Calculated properties

* TaMoIr2Co4 (space group Amm2), rhenium replacing molybdenum, 1-in-4 replacement: DFT-PBEsol substitutional energy 0.3 eV
* Cd5Zn2Se7 (space group R3m), Te substituting for Se (site 3 of 7), 1 in 21: DFT (LDA) (remark: doubtful: it includes the strain energy of another functional's geometry) substitutional energy 0.3 eV
* zinc-blende BP, platinum replacing boron, 1-in-27 replacement: TPSS (remark: doubtful: it includes the strain energy of another functional's geometry) substitutional energy 3.2 eV
* ZnSnSb2 (space group I-42d), hafnium replacing zinc, 1-in-8 replacement: SevenNet-l3i5 (machine-learned potential) substitutional energy 0.8 eV
* BaCa2Au2 (space group Cmc2_1), rubidium replacing barium, 1-in-6 replacement: DFT-HSE06 substitutional energy 0.9 eV
* ordered Cd0.5Hg0.5Te (space group P3_121), lithium replacing mercury, 1-in-9 replacement: PET-OMat-S+D3(BJ) (machine-learned potential) substitutional energy -0.9 eV
* Sr3Pt4Al4 (space group I-42m), germanium replacing aluminum, 1-in-12 replacement: mBEEF (remark: doubtful: it includes the strain energy of another functional's geometry) substitutional energy 0.2 eV
* Ta4Mo5 (space group I4/mmm), niobium replacing tantalum, 1-in-12 replacement: r²SCAN+SOC (remark: doubtful: it includes the strain energy of another functional's geometry) substitutional energy 0.1 eV
* Nb2MoCo (space group Fm-3m), chromium replacing niobium, 1-in-16 replacement: DFT-PBEsol substitutional energy 0.9 eV
* WTi2C2Si (space group P3m1), zirconium replacing titanium (site 3 of 4), 1-in-16 replacement: DFT-r2SCAN (remark: doubtful: the cells may differ in a second way, such as a distortion that only some of them made, so their differences needn't come from the stated change) substitutional energy 0.2 eV
* Ba2ZnO3 (space group C2/c), hydrogen replacing oxygen (site 1 of 4), 1-in-12 replacement: DFT-HSE06 (remark: doubtful: it includes the strain energy of another functional's geometry) substitutional energy 5.2 eV
* ordered LaPd2Ge1.5Si0.5 (space group P-4m2), silver replacing palladium (site 1 of 3), 1-in-16 replacement: DFT-HSE06 substitutional energy 1.2 eV
* ordered Cd0.5Zn0.5O (space group Cm), tin replacing cadmium (site 4 of 4), 1-in-8 replacement: PET-OMAD-S (machine-learned potential) substitutional energy -0.4 eV
* wolframite-type InVO4 (space group P2/c), Zn substituting for In, 1 in 4: TM (remark: doubtful: it includes the strain energy of another functional's geometry) substitutional energy 2.4 eV
* Mg6SiO8 (space group Fm-3m), aluminum replacing magnesium, 1-in-12 replacement: PBEsol+D3 (remark: doubtful: it includes the strain energy of another functional's geometry) substitutional energy 2.8 eV
* AuCuZn2 (space group Pmmn), Mn substituting for Cu, 1 in 8: r²SCAN+rVV10 (remark: doubtful: it includes the strain energy of another functional's geometry) substitutional energy -0.1 eV
* ordered CdSe0.4Te0.6 (space group Cm), phosphorus replacing selenium, 1-in-6 replacement: DFT (LDA) (remark: doubtful: it includes the strain energy of another functional's geometry) substitutional energy 1.8 eV
* Cs2K2ZnSb2 (space group R-3m), arsenic replacing antimony, 1-in-8 replacement: DFT-HSE06 substitutional energy 0.0 eV
* HfRh6Sb (space group P4/mmm), Ag substituting for Rh (site 2 of 2), 1 in 24: r²SCAN+SOC (remark: doubtful: it includes the strain energy of another functional's geometry) substitutional energy 1.1 eV
* ScZrF6 (space group Fm-3m), hafnium replacing zirconium, 1-in-4 replacement: MACE-MPA-0 (machine-learned potential) substitutional energy -0.4 eV
* LaIn2Sn (space group P4/mmm), strontium replacing lanthanum, 1-in-8 replacement: DFT-r2SCAN substitutional energy 0.9 eV
* Pt3Al (space group I4/mcm), ruthenium replacing aluminum, 1-in-8 replacement: DFT-PBEsol substitutional energy 3.8 eV
* ordered Sc0.25In0.5Al0.25N (space group Amm2), titanium replacing scandium, 1-in-4 replacement: DFT-PBEsol substitutional energy 0.6 eV
* Ti2NbAl9 (space group C2/m), tin replacing aluminum (site 2 of 5), 1-in-27 replacement: rev-vdW-DF2 (remark: doubtful: it includes the strain energy of another functional's geometry) substitutional energy 0.8 eV